DFT results

gas-phase reaction [Hf(OEt)4]2 → 2 Hf(OEt)4
functional: r²SCAN-D4//PBE0-D3(BJ)
remark: not checked against measurements
dissociation enthalpy at 298 K: 153.3 kJ/mol

monoclinic HfO2, H_i–H_i center, most favourable atomic arrangement for each defect charge
functional: DD-r²SCAN
remark: the pair may not be bound; not checked against measurements
lowest eigenvalue of the elastic dipole tensor in charge state +2, with the Fermi level at the VBM (positive for lattice expansion): -4.7 eV
median eigenvalue of Pij for q = +2 and EF = Ev (positive = lattice expansion): 1.0 eV
maximum principal elastic dipole, charge +2, EF − E_VBM = 0 (positive for expansion): 11.7 eV

bare, unpassivated (100) TiN, O atom (in C3H5O2; bonded to C, and to Ti of the surface; one of 2 alike) of reacted EtCOOH (split into C3H5O2 (on Ti) and H (on Ti)), adsorbed at an areal density of 0.86/nm²
functional: PBEsol ΔSCF on r²SCAN+rVV10 geometries
remark: not checked against measurements; other products may be lower
core-level O 1s binding-energy shift (relative to O bonded to C in gaseous EtCOOH, after adding the adsorbate-free surface's work function): -3.25 eV

YF3(010), reaction Y* + 3 F* + 2 H2(g) → Y vacancy + YH2F(g) + 2 HF(g) at a top Y atom (originally bonded to 8 F), 1.66 nm² cell
functional: RPBE//r²SCAN+rVV10
remark: r2SCAN+rVV10 missed its lab check on which materials etch
overall reaction energy, normalised to the number of atoms removed: 8.16 eV

4H-SiC (P6_3mc), v_C–Ti_Si center, 4H polytype, charge +1, spin 1/2, on the hexagonal site of C and the quasi-cubic site of Si, about Cs symmetry, nucleus: Si with 4 C at 1.88 to 1.93 Å, 4.79 Å from the atom with the most spin
functional: DD-PBE0 on HSE06 geometries
net spin within the atom's Voronoi cell: 0.018 electrons

aqueous cleavage of the Ti-O bond of Ti(OH)3-OSi(OH)3 (a cluster model of a silicate of Ti) by water, model with 3 extra explicit waters, bond hydrolysis in pure water
functional: LC-ωPBE-D3(BJ)/SMD//B3LYP-D4
remark: this method missed its lab check; the metal has fewer neighbors than in many solids, so may react far more easily than its film; the metal may hold too few waters; ωB97M-V's barriers on metals are below measured ones; forms with a further bridge, which can be much lower, were left out
effective activation Gibbs energy at 25 °C (maximum rise above the lowest preceding minimum, reactants included): 32.6 kJ/mol
common logarithm of the transition-state theory (TST) rate per bond per second in pure water at 25 °C: 7.1

4-layer MoSe2 van der Waals homostructure in AbA-CaC-AcA-CaC registry, sites labeled bottom to top, uppercase for anions and lowercase for cations
functional: r²SCAN+rVV10
interlayer distance between the facing atomic planes of layers 1 and 2 from the bottom: 3.254 Å
interlayer distance between the facing atomic planes of layers 2 and 3 from the bottom: 3.248 Å
interlayer distance between the facing atomic planes of layers 3 and 4 from the bottom: 3.255 Å

gas-phase dissociative electron attachment e⁻ + SiMeF → SiF + CH3⁻
functional: CCSD(T)//ωB97X-D3(BJ)
remark: not checked against measurements
thermodynamic threshold energy at 0 K: 3.15 eV